Calculated properties

## TlYP₂Se₆ in No. 4
GLLB-SC results
calculated excess of the least direct gap over the band gap in GLLB-SC: 0.19 eV